| compound | space group | case | method | total boron spin population [electrons] | total carbon spin population [electrons] | total nitrogen spin population [electrons] |
|---|---|---|---|---|---|---|
| h-BN | P63/mmc | complex formed by carbon on the nitrogen site and antisite boron on the nitrogen sublattice, at the measured lattice, charge 0, spin 1/2, about C1 symmetry | HSE06 | 0.79 | 0.08 | 0.14 |